Computed values

- an O vacancy with added H near the interface of amorphous Al2O3 on amorphous SiO2, 5.2 Å into the amorphous Al2O3 from interface 1: HSE06 (remark: one site in one model; the passivant doesn't stay bonded at the defect; includes a wider rearrangement of the stack; its depth differs with its charge; this method missed its lab check) (+3/+1) charge transition level above the VBM of amorphous Al2O3 3.64 eV